DFT results

At the rev-vdW-DF2 level, the reaction ZrCl4* + SiH3* → ZrCl3* + SiH3Cl* on Si-terminated ZrSi2(021) (axes c < a < b) (remark: the saddle has no imaginary mode on a rigid slab) shows a TS Zr···Cl distance (bond cleavage) of 3.51 Å, a r(Cl···Si) of the newly forming bond in the transition structure of 3.12 Å, a transition-state net Bader charge of the adsorbate of -1.00 e and a zero-point energy correction to the forward activation energy of -0.04 eV.